Simulation summary

LDA gives SiBr4 (I-43m) (at 2 GPa) a calculated minimum vertical band gap of 3.699 eV.
HSE06 gives Mg₈SSe₇ (P3m1) a calculated minimum vertical band gap of 3.727 eV.
LDA gives C₄H₁₂CdI₂N₄S₄ (Fdd2) a calculated minimum vertical band gap of 2.337 eV.
HSE06 predicts that TaAg₂LiSe₄ (I4̄) (-1.5% axial strain in the [100] direction) has a calculated minimum vertical band gap of 2.513 eV, an energy difference ΔE with respect to the unstrained lattice of 0.493 meV/atom and a uniaxial tensile stress (negative in compression) of -0.372 GPa.
HSE06 gives sodium zinc arsenate (I4̄) a calculated minimum vertical band gap of 5.155 eV.
rVV10 predicts that C₂H₁₂F₆N₆Ti (C2/m) (at a pressure of 4 GPa) has a calculated minimum vertical band gap of 2.080 eV.
B3LYP predicts that anatase titanium dioxide (-2% isotropic strain within the (001) plane) has a calculated minimum vertical band gap of 4.506 eV. As measured, unstrained TiO2 (anatase, I41/amd) has a smallest direct gap of 3.5 eV.
HSE06+D3(BJ) gives C₂F₆Se (P2₁/m) (in the unit cell of C₂F₆S) a calculated minimum vertical band gap of 2.068 eV.
vdW-DF2 predicts that BeSnPSb (Cc) (remark: doubtful: the gap is so narrow that the bands may be crossed or inverted) has a calculated minimum vertical band gap of 0.227 eV.
mBEEF predicts that GaB₄AsSb₄ (Cm) has a calculated minimum vertical band gap of 0.437 eV.
PBEsol gives sinoite (disilicon dinitride oxide) a calculated minimum vertical band gap of 4.937 eV.
HSE06 predicts that Hg₄CdMgS₂Se₄ (P1) has a calculated minimum vertical band gap of 0.841 eV.